When the reaction HfCl4 → HfCl3* + Cl* at a full inhibitor layer of pyridine (bound by pyridine → C5H4N* + ½ H2; 4.5 per nm²) on clean TiN(100) surface (1.78 nm² surface unit cell) is calculated with optB88-vdW//r²SCAN+rVV10 (remark: not checked against measurements; other bonds change too; the inhibitors move aside, over an unknown barrier; the top may be a constrained point on the way into the layer), the transition-state energy (relative to the separated reactants) is 1.37 eV and the shift of the transition-state energy by the inhibitor (inhibited less uninhibited surface, each at its best site) is 3.21 eV.
When the reaction [C5H14NSi]* + CoCp2 → C5H5* + [C5H14NSi]Co(C5H5)* (CoCp2 = bis(cyclopentadienyl)cobalt) at a full inhibitor layer of (dimethylamino)trimethylsilane (bound by SiMe3(NMe2) → SiC5H14N* + ½ H2; 2.0 per nm²) on bare Co(0001) (1.47 nm² cell) is calculated with rev-vdW-DF2//r²SCAN+rVV10 (remark: not checked against measurements; from a constrained structure, not a true saddle), the transition-state energy (relative to the separated reactants) is 2.06 eV.
When the reaction Si-CH3 + HF → Si-F + CH4 of one molecule with one Si-CH3 bond in organosilicate glass (SiCOH) with one methyl group to each Si (modelled as Si22C22O33H66) (at one 1.86 Å bond picked for a low transition state, with the attacked Si bonded to 2 O and 2 C, and the leaving C to 3 H and 1 Si at angles of 110°, 111° and 112° to the bond) is calculated with PBE0-D3(BJ) on r²SCAN+rVV10 geometries (remark: barely checked against measurements; the glass is a bond-switching model; probably about 0.2 eV too low, to judge by coupled cluster on molecules), the transition-state energy (relative to the free gas and the empty glass) is 1.43 eV and the activation barrier (from the molecule's lowest state beside the bond) is 1.88 eV.
When the reaction MoF6 → MoF5* + F* on W(110)-(2×1)-O (0.5 ML, threefold hollow sites) (1.13 nm² surface unit cell) is calculated with rev-vdW-DF2//r²SCAN+rVV10 (remark: r2SCAN+rVV10 missed its lab check on barriers), the transition-state energy (relative to the separated reactants) is -1.12 eV.
We ran r²SCAN on r²SCAN+rVV10 geometries on the reaction Si-O + H2O → Si-OH + H-O of one molecule with one Si-O bond in amorphous silicon oxycarbide with 9% C and no H (modelled as Si42C10O64) (lowest found in a search over such bonds) (remark: barely checked against measurements; the glass is a bond-switching model; probably about 0.2 eV too low, to judge by coupled cluster on molecules) and found that its transition-state energy (relative to the free gas and the empty glass) is -0.01 eV.
We ran optB88-vdW//r²SCAN+rVV10 on the reaction O-H* + HfCl4 → O-HfCl3* + HCl at a full inhibitor layer of butanethiol (bound by BuSH + OH* → C4H9S* + H2O; 5.2 per nm²), less one molecule per cell, on amorphous InGaZnO₄ surface bearing 6.9 OH groups per nm² (1.16 nm² surface unit cell) (remark: not checked against measurements; from a constrained structure, not a true saddle; one patch of a glass that a learned potential made; the slab has a lower form; the true top may be higher) and found that its transition-state energy (relative to the separated reactants) is -0.24 eV, its activation barrier (from the adsorbed state) is 0.72 eV and its shift of the transition-state energy by the inhibitor (inhibited less uninhibited surface, each at its best site) is 1.42 eV.
We ran optB88-vdW//r²SCAN+rVV10 on the reaction [C4H11N]* + MoO2Cl2 → [C4H11N]·MoO2Cl2 at a full inhibitor layer of butylamine (bound by BuNH2 → C4H11N*; 1.7 per nm²), less one molecule per cell, on amorphous Si₃N₄ surface with 4.3 NH₂ nm⁻² and 4.3 NH nm⁻² (1.16 nm² surface unit cell) (remark: not checked against measurements; its edge-sharing tetrahedra may be unusually reactive; one patch of a glass that a learned potential made; the reference layer relaxed to a lower form; the slab has a lower form) and found that its transition-state energy (relative to the separated reactants) is 0.20 eV, its activation barrier (from the adsorbed state) is 1.87 eV, its reaction energy (from the separated reactants to the adsorbed products) is -0.40 eV and its reaction energy (from the separated reactants to the separated products) is 0.78 eV.
When the reaction O-H* + Hf(MeCp)2Me(OMe) → O-Hf(MeCp)2Me* + MeOH (Hf(MeCp)2Me(OMe) = methoxo(methyl)bis(methylcyclopentadienyl)hafnium) at a full inhibitor layer of (dimethylamino)trimethylsilane (bound by SiMe3(NMe2) + H* → SiC3H9* + C2H7N; 2.5 per nm²), less one molecule per cell, on amorphous HfO₂ surface bearing 6.7 OH groups per nm² (1.19 nm² surface unit cell) is calculated with r²SCAN+rVV10 (remark: not checked against measurements; one patch of a glass that a learned potential made), the transition-state energy (relative to the separated reactants) is 0.42 eV, the activation barrier (from the adsorbed state) is 1.55 eV, the shift of the transition-state energy by the inhibitor (inhibited less uninhibited surface, each at its best site) is 1.13 eV, the reaction energy (from the separated reactants to the adsorbed products) is -0.72 eV and the reaction energy (from the separated reactants to the separated products) is 0.21 eV.
We ran rev-vdW-DF2 on r²SCAN+rVV10 geometries on the reaction Si-H + H2O → Si-OH + H2 of one molecule with one Si-H bond in a-SiCN:H with 39 at.% H (modeled as Si₃₆N₂₂C₂₈H₅₄) (search over bonds of this kind, lowest result) (remark: barely checked against measurements; the glass is a bond-switching model; probably about 0.2 eV too low, to judge by coupled cluster on molecules) and found that its transition-state energy (relative to the free gas and the empty glass) is 1.08 eV.
When the reaction [C4H9O3P]H* + Hf(NMe2)4 → [C4H9O3P]Hf(NMe2)3* + HNMe2 (Hf(NMe2)4 = tetrakis(dimethylamido)hafnium) at a full inhibitor layer of butylphosphonic acid (bound by BuPO3H2 → PC4H10O3* + H*; 3.8 per nm²), less one molecule per cell, on bare C54-TiSi2(001) (1.57 nm² cell) is calculated with optB88-vdW//r²SCAN+rVV10 (remark: not checked against measurements; from a constrained structure, not a true saddle; the slab has a lower form; the true top may be higher), the transition-state energy (relative to the separated reactants) is -0.83 eV and the activation barrier (from the adsorbed state) is 0.43 eV.
We ran rev-vdW-DF2//r²SCAN+rVV10 on the reaction Hf(NMe2)4 → C8H23HfN4* + H* (by C-H scission; Hf(NMe2)4 = tetrakis(dimethylamido)hafnium) at a full inhibitor layer of iodoethane (bound by EtI → C2H5* + I*; 2.7 per nm²), less one molecule per cell, on bare Cu(111) slab (1.48 nm² surface unit cell) (remark: not checked against measurements; an unconfirmed saddle) and found that its transition-state energy (relative to the separated reactants) is -0.19 eV and its activation barrier (from the adsorbed state) is 0.72 eV.
We ran ωB97M-V//r²SCAN+rVV10 on the reaction O-H* + HfCl4 → O-HfCl3* + HCl at a full inhibitor layer of butylphosphonic acid (bound by BuPO3H2 + OH* → PC4H10O3* + H2O; 3.4 per nm²), less one molecule per cell, on amorphous SiO2 with 4.1 OH per nm² (1.45 nm² cell) (remark: not checked against measurements; one patch of a glass that a learned potential made; the slab has a lower form) and found that its transition-state energy (relative to the separated reactants) is -1.19 eV, its activation barrier (from the adsorbed state) is 1.44 eV, its shift of the transition-state energy by the inhibitor (inhibited less uninhibited surface, each at its best site) is -0.48 eV, its reaction energy (from the separated reactants to the adsorbed products) is -1.28 eV and its reaction energy (from the separated reactants to the separated products) is -1.17 eV.
When the reaction O-[C3H9Si]* + MoO2Cl2 → O-MoOCl2(O[C3H9Si])* at a full inhibitor layer of (dimethylamino)trimethylsilane (bound by SiMe3(NMe2) + H* → SiC3H9* + C2H7N; 2.7 per nm²) on amorphous Al₂O₃ surface bearing 7.2 OH groups per nm² (1.11 nm² surface unit cell) is calculated with optB88-vdW//r²SCAN+rVV10 (remark: not checked against measurements; one patch of a glass that a learned potential made; the slab has a lower form), the transition-state energy (relative to the separated reactants) is 0.45 eV, the activation barrier (from the adsorbed state) is 1.23 eV and the reaction energy (from the separated reactants to the adsorbed products) is -1.27 eV.
We ran rev-vdW-DF2//r²SCAN+rVV10 on the reaction HfCp(NMe2)3 → Hf(C5H5)(NMe2)2* + NMe2* (HfCp(NMe2)3 = (cyclopentadienyl)tris(dimethylamido)hafnium) at a full inhibitor layer of 3-hexyne (bound by hexyne → C6H9* + ½ H2; 3.2 per nm²) on bare Ru(0001) (1.57 nm² cell) (remark: not checked against measurements; from a constrained structure, not a true saddle; the inhibitors move aside, over an unknown barrier) and found that its transition-state energy (relative to the separated reactants) is 3.09 eV, its activation barrier (from the adsorbed state) is 3.81 eV and its shift of the transition-state energy by the inhibitor (inhibited less uninhibited surface, each at its best site) is 4.86 eV.
When the reaction Si-CH3 + H2 → Si-H + CH4 of one molecule with one Si-CH3 bond in porous organosilicate glass (SiCOH) with a CH3:Si ratio of 2:3 (Si₂₇C₁₈O₄₅H₅₄ model) (mean from a sample of 3 typical bonds) is calculated with rev-vdW-DF2 on r²SCAN+rVV10 geometries (remark: barely checked against measurements; the glass is a bond-switching model; probably about 0.2 eV too low, to judge by coupled cluster on molecules), the transition-state energy (relative to the free gas and the empty glass) is 2.95 eV and the activation barrier (from the molecule's lowest state beside the bond) is 3.03 eV.
We ran optB88-vdW//r²SCAN+rVV10 on the reaction ZnEt2 → ZnEt* + Et* (ZnEt2 = diethylzinc) at a full inhibitor layer of (dimethylamino)trimethylsilane (bound by SiMe3(NMe2) → SiC5H14N* + ½ H2; 2.0 per nm²) on bare Mo(110) slab (1.54 nm² surface unit cell) (remark: not checked against measurements; a lower path may exist; from a constrained structure, not a true saddle; the inhibitors move aside, over an unknown barrier; the top may be a constrained point on the way into the layer) and found that its transition-state energy (relative to the separated reactants) is -0.22 eV and its shift of the transition-state energy by the inhibitor (inhibited less uninhibited surface, each at its best site) is 1.44 eV.